rutile GeO2 by G₀W₀@r²SCAN => hole complexity factor (G0W0) 1.0, G0W0 hole effective mass along the lightest direction 1.27 m0, one-shot GW effective mass of holes in the heaviest direction 1.93 m0, assured Nv*K* for holes from single-shot GW 1.0, assured hole DOS mass mdh from single-shot GW 1.44 m0
tetragonal SrO2 (space group I4/mmm) by r2SCAN => bulk modulus B0 87 GPa
orthorhombic CdCuKTe2 (space group Pnma) by HSE06 => volume 30 A^3/atom
orthorhombic NF3(430) surface (space group Pnma) by r²SCAN+rVV10 => surface energy γ 0.1 J/m^2
rhombohedral IrFe3YAs12 (space group R-3), temperature: 300 by r2SCAN => lattice thermal conductivity κL in the c direction at 300 K from the phonon BTE with the r2SCAN functional 1.47 W m-1 K-1
Hf3Zr2C2 (space group P21/m) by r2SCAN => Fermi velocity (RMS average) 3.11 10⁵ m/s, unscreened plasma frequency along a 2.62 eV, plasma energy along the b direction 3.07 eV, plasma frequency for light polarized along c 1.22 eV, middle plasma frequency divided by the lowest 2.2
orthorhombic Nb4Ta2Ca3O12 (space group Pmm2) by HSE06 => calculated bandgap energy 2.1 eV
monoclinic Sc2PrBaTlSe2S4 (space group Cc) by r2SCAN => formation enthalpy -2.0 eV/atom